r²SCAN predicts that orthorhombic NaLi2N3O6 (space group Imm2) (remark: doubtful: it includes the strain energy of another functional's geometry) has a mixing energy relative to NaNO2 and LiNO2 in the Imm2 structure of 10.59 meV per atom.